DFT results

Mg$_4$S$_5$O$_3$ (R3) by LMBJ (remark: doubtful) => hole mass (harmonic mean over directions) 2.337 m_e
Ba$_4$P$_2$IBr (P2/m) by PBEsol => bulk modulus 29 GPa